Simulation summary

Compound	Case	Method	Remark	Result
reaction Co(acac)3(g) + 2/3 Si3H8(g) → CoSi2(s) + 2 CH3CCH(g) + 3 CH2CO(g) + 3 CO(g) + 37/6 H2(g)	acac: acetylacetonate	r2SCAN+rVV10//rev-vdW-DF2	this method missed its lab check, putting depositions too far uphill	reaction energy from total electronic energies 13.26 eV; Gibbs free energy of reaction at 200 °C and 1 bar partial pressure of each gas 2.91 eV; Gibbs free energy of reaction at 300 °C and 1 bar partial pressure of each gas 1.08 eV; Gibbs free energy of reaction at 400 °C and 1 bar partial pressure of each gas -0.75 eV
gas-phase dissociative electron attachment e⁻ + 4-MeOC6H4NH2 → C7H8NO⁻ (SMILES COc1ccc([NH])cc1) + H	parent molecule: 4-methoxyaniline	B2GP-PLYP-D3(BJ)//ωB97X-D3(BJ)	not checked against measurements	minimum energy thermochemically required for the reaction at 0 K 2.32 eV
Ge(001) with an overlayer of GeO2 (model 2)	Ge dangling bond (backed by two O and one Ge) (charge -1; 1.5 Å into the amorphous GeO2 from the interface; nearest its centre are Ge at 0.0 Å, O at 1.8 Å and O at 1.8 Å) in a stack	PBEsol on HSE06 geometries	atoms' shifts narrowly missed their lab check; one small model of the interface	defect-induced initial-state Ge 2p CLS of a single atom at 0.0 Å from the centre of the defect -1.07 eV; mean initial-state O 1s core-electron binding energy shift (ΔCEBE) induced by the defect on 2 atoms lying 1.8 Å from its centre -0.67 eV; defect-induced initial-state Ge 2p CLS of a single atom at 2.6 Å from the centre of the defect -0.73 eV; defect-induced initial-state O 1s CLS of a single atom at 3.1 Å from the centre of the defect -0.10 eV; defect-induced initial-state Ge 2p CLS of a single atom at 3.1 Å from the centre of the defect -0.40 eV; defect-induced initial-state O 1s CLS of a single atom at 3.2 Å from the centre of the defect -0.28 eV
AlHI2 adsorbed on the Al-terminated Al3Ti(110) surface	-	r2SCAN+rVV10//rev-vdW-DF2	the same calculation in rev-vdW-DF2 missed its lab check on binding energies	Gibbs adsorption energy within the harmonic approximation at 200 °C and 10 Pa -1.12 eV; Gibbs adsorption energy within the harmonic approximation at 300 °C and 10 Pa -0.85 eV; Gibbs adsorption energy within the harmonic approximation at 400 °C and 10 Pa -0.58 eV